{"compound": "Au2Sn2Bi", "space_group": "P63/mmc", "method": "DFT (r2SCAN)", "ρ_calc [g/cc]": 11.02, "energy relative to competing phases [meV/atom]": 44, "E_coh [eV/atom]": 3.19, "density of states at the Fermi level [per eV per atom]": 0.41}